First-principles data

formula	case	method	remark	result
wurtzite aluminum nitride	$\mathrm{H_{i}}$-$\mathrm{V_{N}}$ pair, charge -1, C1 but nearly Cs symmetry, local vibrational mode: the 2nd highest of 3	RPBE at r2SCAN's lattice	-	harmonic wavenumber 1289 cm-1
CH$_{3}$CH$_{2}$O on Ru(0001) with 1.9 preadsorbed MeCp ligands per nm²	supercell area of 1.59 nm²	rev-vdW-DF2	this method missed its lab check on clean surfaces	formation energy (against CH4(g), H2O(g) and H2(g)) 0.81 eV
SiCl adsorbed on Ni-terminated δ-Ni2Si(100) (axes b < a < c) precovered with 9.6 SiCl per nm²	supercell area of 1.05 nm²	optB88-vdW//rev-vdW-DF2	the same calculation in rev-vdW-DF2 missed its lab check on clean surfaces; the surface itself rearranges; the layer rearranges into a higher form than its reference, and a lower one may exist; an adsorbed state may be short-lived	formation energy (against SiH4(g), HCl(g) and H2(g)) 1.26 eV; change in adsorption energy from the clean surface (positive if weaker) 2.92 eV
zircon-type hafnium silicate	$\mathrm{H_{i}}$-$\mathrm{B_{Si}}$ pair, charge -1, spin 1/2, about C1 symmetry, nucleus: O with 1 Si at 1.65 Å and 2 Hf at 2.08 to 2.26 Å, 2.79 Å from the atom with the most spin	PBEsol on HSE06 geometries	this charge is never the stable one	isotropic ¹⁷O hyperfine coupling a -43.5 MHz; axial ¹⁷O hyperfine coupling b (A∥ = a + 2b) -6.63 MHz; quadrupole coupling eQVzz/h of ¹⁷O 2.70 MHz; net spin on the atom (in its Voronoi cell) 0.053 electrons